{"formula": "cubic Ni2InSn", "sg": "Fm-3m", "case": "+2% biaxial strain in the (001) plane", "xc": "PET-OMat-S (machine-learned potential)", "strain energy Es [meV/atom]": 3.739, "mean in-plane stress σ∥ (positive = tensile) [GPa]": 1.921}
{"formula": "gamma-TiCu", "sg": "P4/nmm", "case": "+0.75% biaxial strain in the (110) plane", "xc": "EAM (force field)", "strain energy Es [meV/atom]": 1.100, "mean in-plane stress σ∥ (positive = tensile) [GPa]": 1.554}
{"formula": "PbVO3", "sg": "P4mm", "case": "+2.25% biaxial strain in the (001) plane, other dimensions held", "xc": "CHGNet 0.3.0 (machine-learned potential)", "remark": "doubtful: it relaxed to a cell whose proportions differ from the given one's by over 8%", "strain energy Es [meV/atom]": 7.539, "mean in-plane stress σ∥ (positive = tensile) [GPa]": 3.304}
{"formula": "orthorhombic ordered Sn0.5Ge0.5N", "sg": "Ima2", "case": "+0.5% biaxial strain in the (001) plane", "xc": "PET-OMAD-S+D3(BJ) (machine-learned potential)", "strain energy Es [meV/atom]": 0.523, "mean in-plane stress σ∥ (positive = tensile) [GPa]": 1.225}
{"formula": "tetragonal PbSnSeTe", "sg": "P4/mmm", "case": "+3% biaxial strain in the (001) plane", "xc": "DFT-PBE", "strain energy Es [meV/atom]": 17.94, "mean in-plane stress σ∥ (positive = tensile) [GPa]": 2.873}
{"formula": "rhombohedral In3ScO6", "sg": "R3", "case": "-2.25% biaxial strain in the (0001) plane, other dimensions held", "xc": "DFT-PBE", "strain energy Es [meV/atom]": 17.45, "mean in-plane stress σ∥ (positive = tensile) [GPa]": -9.884}
{"formula": "Ge2SbGaTe5", "sg": "P3m1", "case": "+1.5% biaxial strain in the (0001) plane", "xc": "rev-vdW-DF2", "strain energy Es [meV/atom]": 2.400, "mean in-plane stress σ∥ (positive = tensile) [GPa]": 0.930}
{"formula": "MgZnSe2", "sg": "P3m1", "case": "+1.6% biaxial strain in the (0001) plane, other dimensions held", "xc": "vdW-DF-cx", "strain energy Es [meV/atom]": 4.978, "mean in-plane stress σ∥ (positive = tensile) [GPa]": 1.804}
{"formula": "rhombohedral ordered Cd0.5Hg0.5Te", "sg": "R3m", "case": "-1.5% uniaxial strain along [1-100]", "xc": "Stillinger-Weber (force field)", "strain energy Es [meV/atom]": 1.126, "tension-positive uniaxial stress [GPa]": -0.704}
{"formula": "monoclinic ordered MnSe0.5Te0.5", "sg": "Cm", "case": "+2% biaxial strain in the (010) plane", "xc": "PET-OMat-S (machine-learned potential)", "remark": "doubtful", "strain energy Es [meV/atom]": 4.488, "mean in-plane stress σ∥ (positive = tensile) [GPa]": 1.170}
{"formula": "monoclinic Ag5CuSn2", "sg": "Pm", "case": "+2% uniaxial strain along [010]", "xc": "PET-OMat-S (machine-learned potential)", "strain energy Es [meV/atom]": 0.931, "tension-positive uniaxial stress [GPa]": 0.787}
{"formula": "orthorhombic Ti2CN", "sg": "Pmmn", "case": "-0.8% uniaxial strain along [100]", "xc": "MACE-MPA-0 (machine-learned potential)", "strain energy Es [meV/atom]": 1.008, "tension-positive uniaxial stress [GPa]": -4.106}
{"formula": "orthorhombic Rb2Se3", "sg": "Cmc2_1", "case": "-2.25% uniaxial strain along [010]", "xc": "vdW-DF-C09", "strain energy Es [meV/atom]": 1.256, "tension-positive uniaxial stress [GPa]": -0.574}
{"formula": "rhombohedral ordered SnS1.75Se0.25", "sg": "R3m", "case": "-1.6% biaxial strain in the (10-10) plane", "xc": "DFT (LDA)", "strain energy Es [meV/atom]": 3.706, "mean in-plane stress σ∥ (positive = tensile) [GPa]": -1.589}
{"formula": "trigonal ordered SnS0.5Se1.5", "sg": "P-3m1", "case": "+1.5% biaxial strain in the (0001) plane", "xc": "MACE-MPA-0+D3(BJ) (machine-learned potential)", "strain energy Es [meV/atom]": 4.246, "mean in-plane stress σ∥ (positive = tensile) [GPa]": 1.764}
{"formula": "NaCl-type GdBi", "case": "+0.8% biaxial strain in the (111) plane", "xc": "PET-OMat-S (machine-learned potential)", "strain energy Es [meV/atom]": 0.652, "mean in-plane stress σ∥ (positive = tensile) [GPa]": 0.422}
{"formula": "tetragonal ordered Zr0.4Ti0.6N", "sg": "I4/mmm", "case": "-0.75% biaxial strain in the (001) plane", "xc": "PET-MAD-S 1.6 (machine-learned potential)", "strain energy Es [meV/atom]": 2.225, "mean in-plane stress σ∥ (positive = tensile) [GPa]": -4.510}
{"formula": "trigonal Ga3PAsSb", "sg": "P3m1", "case": "-0.75% biaxial strain in the (0001) plane", "xc": "PET-OMat-S (machine-learned potential)", "strain energy Es [meV/atom]": 1.108, "mean in-plane stress σ∥ (positive = tensile) [GPa]": -0.981}
{"formula": "trigonal YLuAl2O6", "sg": "P-3m1", "case": "-1% biaxial strain in the (0001) plane", "xc": "MACE-MPA-0 (machine-learned potential)", "strain energy Es [meV/atom]": 1.562, "mean in-plane stress σ∥ (positive = tensile) [GPa]": -2.156}
{"formula": "rhombohedral ordered In0.5Al0.5P0.5Sb0.375As0.125", "sg": "R3m", "case": "+0.5% biaxial strain in the (0001) plane", "xc": "DFT-PBE", "strain energy Es [meV/atom]": 0.521, "mean in-plane stress σ∥ (positive = tensile) [GPa]": 0.604}
{"formula": "orthorhombic ordered Na0.25Rb0.75H", "sg": "Pmmm", "case": "-1% uniaxial strain along [010]", "xc": "CHGNet 0.3.0 (machine-learned potential)", "strain energy Es [meV/atom]": 0.259, "tension-positive uniaxial stress [GPa]": -0.362}
{"formula": "tetragonal ordered TiPtGe0.5Si0.5", "sg": "P-4m2", "case": "+1.5% biaxial strain in the (001) plane", "xc": "PW91", "strain energy Es [meV/atom]": 4.376, "mean in-plane stress σ∥ (positive = tensile) [GPa]": 2.729}
{"formula": "tetragonal LaLuAl2O6", "sg": "I-42m", "case": "+3% biaxial strain in the (001) plane, other dimensions held", "xc": "DFT-r2SCAN", "strain energy Es [meV/atom]": 24.35, "mean in-plane stress σ∥ (positive = tensile) [GPa]": 11.53}
{"formula": "cubic SrHF", "sg": "F-43m", "case": "+0.75% biaxial strain in the (001) plane", "xc": "DFT-PBEsol", "strain energy Es [meV/atom]": 0.420, "mean in-plane stress σ∥ (positive = tensile) [GPa]": 0.795}
{"formula": "fluorite-type CoSi2", "sg": "Fm-3m", "case": "-0.5% biaxial strain in the (001) plane", "xc": "MACE-MPA-0 (machine-learned potential)", "strain energy Es [meV/atom]": 0.354, "mean in-plane stress σ∥ (positive = tensile) [GPa]": -0.833}
{"formula": "Ta7NbC2N2", "sg": "Pm", "case": "-2.4% biaxial strain in the (010) plane", "xc": "MACE-MPA-0 (machine-learned potential)", "strain energy Es [meV/atom]": 26.07, "mean in-plane stress σ∥ (positive = tensile) [GPa]": -13.41}
{"formula": "orthorhombic ordered PbZr0.5Ti0.5O3", "sg": "Pmm2", "case": "+1.5% biaxial strain in the (010) plane, other dimensions held", "xc": "DFT (LDA)", "strain energy Es [meV/atom]": 5.029, "mean in-plane stress σ∥ (positive = tensile) [GPa]": 3.856}
{"formula": "trigonal Al3P2As", "sg": "P3m1", "case": "-0.5% uniaxial strain along [0001]", "xc": "DFT-PBEsol", "strain energy Es [meV/atom]": 0.244, "tension-positive uniaxial stress [GPa]": -0.694}
{"formula": "monoclinic ordered CdS0.5Se0.375Te0.125", "sg": "Pm", "case": "+2% uniaxial strain along [001], other dimensions held", "xc": "DFT-PBE", "strain energy Es [meV/atom]": 2.712, "tension-positive uniaxial stress [GPa]": 1.510}
{"formula": "monoclinic ordered Al0.8Ga0.2P0.8Sb0.2", "sg": "Cm", "case": "-4.5% biaxial strain in the (001) plane", "xc": "DFT-PBE", "strain energy Es [meV/atom]": 38.18, "mean in-plane stress σ∥ (positive = tensile) [GPa]": -6.266}
{"formula": "orthorhombic PtSi", "case": "-3.6% biaxial strain in the (001) plane", "xc": "DFT-PBE", "strain energy Es [meV/atom]": 35.12, "mean in-plane stress σ∥ (positive = tensile) [GPa]": -10.35}
{"formula": "KGdSeTe", "sg": "R3m", "case": "+2.25% biaxial strain in the (0001) plane, other dimensions held", "xc": "MACE-MPA-0+D3(BJ) (machine-learned potential)", "strain energy Es [meV/atom]": 7.958, "mean in-plane stress σ∥ (positive = tensile) [GPa]": 1.704}